DFT results

Y5Fe2Se2 (space group Cmcm) / r²SCAN / formation energy -0.83 eV per atom
Ca2NiC2 (space group C2/c) / r²SCAN / formation energy -0.18 eV per atom